Computed values

formula  system  theory  remark  result
a-SiO2 (1.4 free OH nm⁻²)  etch step (*O)SiF3 + HF(g) + HF(g) → *OH + HF(g) + SiF4(g) (HF breaking the last Si-O back bond, with a second HF as the proton's relay; once the site has reacted with 2 HF), at the Si that starts bonded to F at 1.56, F at 1.57, F at 1.58 and O at 1.59 Å, whose 1.59 Å bond breaks, 1.45 nm² cell  r2SCAN+rVV10  this method missed its lab check on barriers; a higher saddle may lie on the way; one patch of a glass that a learned potential made; one site of one small amorphous model; the surface is metastable, as it has a lower form  ΔE‡ relative to the adsorbed reactants 0.97 eV; energy of the transition state with respect to the infinitely separated reactants -0.28 eV; backward barrier from the surface-bound products 0.68 eV; overall reaction barrier, taken as the greatest climb from any state to a later one on the energy profile including desorption 1.30 eV
Si0.5Ge0.5(100)-(2×1), with one F on each dimer atom  etch step (*Ge)GeF3 + *Ge-F → *Ge + *Ge + GeF4(g) (GeF4 leaving, with a neighbour's F; once the site has reacted with 2 F2), 1.22 nm² cell  rev-vdW-DF2//r2SCAN+rVV10  r2SCAN+rVV10 missed its lab check on barriers; a higher saddle may lie on the way; one random arrangement of the alloy; the saddle covers only a later part of the step  kinetic barrier 1.30 eV; effective barrier including desorption, defined as the largest rise from any state to a later state 1.30 eV
H-covered Si(001)-(2×1) with rebonded SB step edges, apart from the reacting sites  reaction SiH3Cl(g) → SiH2Cl* + H* (dissociative adsorption) at the two atoms of the upper terrace's last dimer (bare Si and bare Si), 4.73 nm² cell  r2SCAN+rVV10  this method missed its lab check on barriers  forward reaction barrier from the adsorbed state 0.26 eV; ETS − E(separated reactants) -0.04 eV; reverse activation barrier Ea(rev) 2.24 eV; overall activation energy, largest rise from any state to a later one 0.26 eV
GaN(10-10), with one NH2 on each top Ga and one H on each top N  reaction N-H* + InMe3 → N-InMe2* + CH4 (first ligand exchange), 0.99 nm² cell  RPBE//r2SCAN+rVV10  r2SCAN+rVV10 missed its lab check on barriers; a lower path may exist  barrier height ΔE‡ referenced to the adsorbed reactant state 1.35 eV; barrier height measured from the separated reactants 1.51 eV; backward activation energy from the adsorbed product complex 1.73 eV; overall barrier for reaction and desorption, taken as the largest uphill energy difference from any earlier to any later state 1.51 eV
CuCl surface with (110) orientation  ligand transfer Cl* + Al(CH3)3 → CH3* + AlCl(CH3)2, which hands CH3 to a top Cu atom (originally bonded to 3 Cl), 1.60 nm² cell  rev-vdW-DF2//r2SCAN+rVV10  r2SCAN+rVV10 missed its lab check on barriers; no saddle was found; the product has a lower form; the whole slab distorted, so it may not be the real surface  intrinsic barrier from the adsorbed state 1.06 eV
Ge(111), with one H on each top Ge atom  etch step (*Ge)GeI3 + I(g) → *Ge• + GeI4(g) (I• breaking the last Ge-Ge back bond), 1.25 nm² cell  RPBE//r2SCAN+rVV10  r2SCAN+rVV10 missed its lab check on barriers; a barrierless path may exist; other bonds change too; semilocal DFT tends to lower or remove radicals' barriers  intrinsic barrier from the adsorbed state 0.70 eV; effective barrier including desorption, defined as the largest rise from any state to a later state 0.70 eV
clean InP(001)-(2×4) mixed-dimer reconstruction  reaction H2Se(g) → SeH* + H* (dissociative adsorption; SeH goes to the In atom and H to the P atom) at the two atoms of one dimer (bare In and bare P), 2.77 nm² cell  rev-vdW-DF2//r2SCAN+rVV10  r2SCAN+rVV10 missed its lab check on barriers  barrier height ΔE‡ referenced to the adsorbed reactant state 0.18 eV; barrier height measured from the separated reactants -0.34 eV; reverse activation barrier Ea,r 0.90 eV
adsorbate-free Si(001)-(2×1) strained biaxially by −3.0% in the surface plane  reaction In (second layer) + Si (top layer) → In (top layer) + Si (second layer) (direct exchange between the top two layers; the two bonded atoms swap places directly, with no adatom or vacancy to help), 2.22 nm² cell  RPBE//r2SCAN+rVV10  not checked against measurements; the surface rearranged as it relaxed  activation energy (largest minimum-to-saddle rise) 0.46 eV; reverse activation barrier Ea(rev) 1.35 eV